zinc blende AlN with B on 2.08% of the cation sites, stress-free, one quasi-random Al47BN48 cell
functional: LDA
remark: not checked against measurements
energy relative to the wurtzite phase: 44.2 meV per formula unit

rock salt AlN with Zn on 4.17% of the cation sites and Ta on 2.08% of the cation sites, stress-free, one quasi-random Al45Zn2TaN48 cell
functional: HSE06 on r2SCAN+rVV10 geometries
remark: the same calculation in r2SCAN+rVV10 missed its lab check
energy relative to the wurtzite phase: 301.5 meV per formula unit

rs-Al0.75Sc0.25N with 2.08 cation% B, stress-free, Al35Sc12BN48 SQS supercell, one configuration
functional: LDA
remark: the same calculation in r2SCAN+rVV10 missed its lab check
energy relative to the wurtzite phase: 68.6 meV per formula unit

rs-GaN with 4.17 cation% Gd, stress-free, Ga46Gd2N48 SQS supercell, one configuration
functional: r²SCAN
remark: the same calculation in r2SCAN+rVV10 missed its lab check
energy relative to the wurtzite phase: 886.9 meV per formula unit

AlN in the NaCl (B1) structure containing 4.17% zinc and 4.17% titanium on the metal sites, stress-free, Al44Zn2Ti2N48 SQS supercell, one configuration
functional: HSE06 on r2SCAN+rVV10 geometries
remark: the same calculation in r2SCAN+rVV10 missed its lab check
energy relative to the wurtzite phase: 292.8 meV per formula unit

zinc blende AlN, under no external stress
functional: r²SCAN
remark: not checked against measurements
energy relative to the wurtzite phase: 48.3 meV per formula unit

AlN in the NaCl (B1) structure containing 12.5% zinc and 12.5% zirconium on the metal sites, stress-free, Al36Zn6Zr6N48 SQS supercell, one configuration
functional: LDA
remark: the same calculation in r2SCAN+rVV10 missed its lab check
energy relative to the wurtzite phase: 178.5 meV per formula unit

vacancy-compensated Be-substituted B1-Al0.75Sc0.25N (dopant cation fraction 6.25%, 2.08% of N sites empty), stress-free, Al33Sc12Be3N47 SQS supercell, one configuration
functional: r²SCAN
remark: the same calculation in r2SCAN+rVV10 missed its lab check
energy relative to the wurtzite phase: 200.4 meV per formula unit

GaN:Gd (25 cat%), layered hexagonal structure with the layers fixed flat, stress-free, Ga36Gd12N48 SQS supercell, one configuration
functional: GGA-PBEsol
remark: not checked against measurements
energy relative to the wurtzite phase: 306.5 meV per formula unit

GaN with dual cation substitution by Mg (16.7%) and Zr (16.7%) in the layered-hexagonal (h-BN-type) phase, layers held planar, stress-free, Ga32Mg8Zr8N48 SQS supercell, one configuration
functional: GGA-PBEsol
remark: not checked against measurements
energy relative to the wurtzite phase: 210.9 meV per formula unit

rock salt GaN with compensating vacancies on 4.17% of the cation sites and compensating vacancies on 4.17% of the N sites, Ga46N46 supercell, zero stress
functional: HSE06 on r2SCAN+rVV10 geometries
remark: the same calculation in r2SCAN+rVV10 missed its lab check
energy relative to the wurtzite phase: 766.0 meV per formula unit

GaN:Sb (4.17 cat%), layered hexagonal structure with the layers fixed flat, stress-free, Ga46Sb2N48 SQS supercell, one configuration
functional: r²SCAN
remark: not checked against measurements
energy relative to the wurtzite phase: 487.4 meV per formula unit